Task: estimate the r2SCAN result for Mg₃Pd₁₂Au (P4/mmm).
Answer: interband ε2 (3 eV) 10 and interband ε2 (5 eV) 4.7

Task: estimate the r2SCAN result for ScRhAs (Pnma).
Answer: interband ε2 (0.5 eV) 30, interband ε2 (0.75 eV) 14, interband ε2 (1 eV) 16, interband ε2 (1.25 eV) 17, interband ε2 (1.5 eV) 20 and interband ε2 (2 eV) 17

Q: What does r2SCAN+U give for Mg2FeF6 (P42/mnm)?
A: The other spins edge below the valence band top is 1.84 eV and the other spins edge above the conduction band bottom is 0.07 eV.

Task: estimate the r2SCAN result for A15 Cr₃Ge.
Answer: nearest neighbours (Cr–Cr) 2.34 Å and nearest neighbours (Cr–Ge) 2.61 Å